DFT results

Compound & Case & Method & Remark & Result \\
\hline
wurtzite ZnS with Mg on 16.7% of the cation sites & stress-free, one quasi-random Zn40Mg8S48 cell, lowest unconstrained path found for polarization reversal in 48 formula units & DFT (PBEsol) & not checked against measurements & barrier height for polarization switching 72.3 meV per formula unit \\
Ca-Si co-doped wurtzite GaN with 8.33% Ca and 8.33% Si on the cation sites & (0001) film at 0% biaxial strain, one quasi-random Ga40Ca4Si4N48 cell, uniform polarization reversal through the layered hexagonal structure & r²SCAN+rVV10 & not checked against measurements & barrier height for polarization switching 547.8 meV per formula unit; end-point energy difference of the switching path (final minus initial) at fixed dopant arrangement 0.4 meV per formula unit; spontaneous polarization P$_s$ (half the switched charge along c) 132.5 μC cm⁻² \\